DFT results

Q: What does rSCAN give for Sr5Ca3Ni2S12 (space group R32) (remark: doubtful: it includes the strain energy of another functional's geometry)?
A: The formation energy referenced to the R-3c phases of Ca4NiS6 and Sr4NiS6 is 21.04 meV per atom.